Simulation summary

Calculations on Cu5Fe3Cr2S10 (P1, triclinic) with HSE06 yield a volume of 18.0 A^3/atom. With r2SCAN+U, we obtain for BaNiO2 (P21/m, monoclinic) a density of 5.74 g/cc.